First-principles data

Crystal & Symmetry & Case & Theory & net magnetic moment μ [Bohr magnetons per atom] \\
\hline
Ti$_6$CuTe$_2$ & - & (10-10) film, about 12 Å thick (on the ordered crystal's own axes), with Zr for the outermost Ti & DFT (PBEsol) & 0.18 \\
NiAu$_2$ & - & (001) film, about 13 Å thick & hybrid DFT (HSE06) & 0.33 \\
Co$_4$NiAg$_3$ & No. 65 & - & N12 & 0.86 \\
(100) RuCo$_4$Ni$_2$ surface & No. 107 & 3.8 Å film & DFT (PBEsol) & 1.22 \\
RbCuMnS$_2$ & No. 119 & - & DFT (PBEsol) & 1.00 \\
L12 Ni$_3$In & - & - & DFT (r2SCAN) & 0.23 \\
Co3Cu2 & R-3m & (10-11) surface, 8.5 Å film & DFT (PBEsol) & 1.00 \\
RuPtNi$_2$Al$_2$ & - & (110) film, about 8 Å thick, with Ag for the outermost Al & DFT (PBEsol) & 0.05 \\
MnFe3Ni2 & P4mm & (110) surface, 6.0 Å film & DFT (r2SCAN) & 2.39 \\
(110) Hf$_2$VPt surface & No. 123 & 9.2 Å film & DFT (PBEsol) & 0.18 \\
(101) Fe$_5$AlSi$_4$ surface & No. 123 & 8.1 Å film & DFT (PBEsol) & 0.34 \\
RuAg$_6$IrPd & No. 44 & - & TM & 0.27 \\